Simulation summary

We ran PBE on the (010) surface of TiVO4 (space group Pc) (13.7 Å film) (remark: doubtful: it includes the strain energy of another functional's geometry) and found that its surface formation energy is 0.58 J m⁻². When the (0001) facet of alpha-alumina (film thickness 4.3 Å) is calculated with MACE-MPA-0 (machine-learned potential), the surface formation energy is 1.70 J m⁻². Experiment gives Al2O3 (R-3c) a mean surface energy of 1 J/m² (from equilibrium with liquid nickel, sessile drop). When the (010) facet of monoclinic PbSSnTe (space group Cm) (film thickness 8.8 Å) is calculated with r2SCAN (remark: doubtful: it includes the strain energy of another functional's geometry), the surface formation energy is 0.21 J m⁻². When the (100) facet of rutile magnesium fluoride (film thickness 11.7 Å) is calculated with PBE, the surface formation energy is 0.67 J m⁻². We ran PBEsol on the (100) facet of anatase hafnium oxide (space group I41/amd) (film thickness 8.0 Å) and found that its surface formation energy is 1.13 J m⁻². We ran PBE on the (100) facet of tetragonal lanthanum dicarbide (film thickness 9.7 Å) (remark: doubtful: it includes the strain energy of another functional's geometry) and found that its surface formation energy is 1.13 J m⁻². We ran MACE-MPA-0 (machine-learned potential) on the (001) facet of fcc palladium (film thickness 3.9 Å) and found that its surface formation energy is 1.51 J m⁻². In the lab, Pd (fcc, Fm-3m) shows a mean surface energy of 2.1 J/m². We ran r2SCAN on the (110) facet of orthorhombic Ge2N2O (space group Cmc21) (film thickness 19.7 Å) (remark: doubtful: it includes the strain energy of another functional's geometry) and found that its surface formation energy is 1.51 J m⁻².